1. amorphous InGaZnO4 surface at a coverage of 6.9 OH per nm², surface O atom (bonded to H, Zn and Ga; 0.5 Å below the adsorbate-free surface's top heavy atom) beside reacted hexafluoroacetylacetone (enol) (split into C5HF6O2 (on Ga) and H (on O)), 0.86 nm⁻² coverage: r²SCAN+rVV10 (remark: one small patch, and a learned potential made the glass; the surface is metastable, as it has a lower form; other products may be lower) O–H bond length 0.96 Å, O–Zn bond length 1.91 Å, O–Ga bond length 1.96 Å